Calculated properties

revPBE+D3 predicts that W10O29 [P2/m] (remark: D3 may have made this false) has a spin moment of W of 0.00 μB.